First-principles data

F-terminated amorphous HfO2 (6.7 F nm⁻²), reaction [C4H9S]* + Ru(tmm)(CO)3 → [C4H9S]Ru(tmm)(CO)2* + CO (Ru(tmm)(CO)3 = tricarbonyl(trimethylenemethane)ruthenium) at a full inhibitor layer of butanethiol (bound by BuSH + F* → C4H9S* + HF; 4.2 per nm²), less one molecule per cell,, 1.19 nm² supercell, gas pressure 10 Pa by transition-state theory on optB88-vdW//r²SCAN+rVV10 (remark: not checked against measurements; an unconfirmed saddle; one patch of a glass that a learned potential made; the slab has a lower form; with estimated vibrations) -> log10 of the first-order rate constant for reaction of the adsorbed species, in s⁻¹, at 250 °C -5.3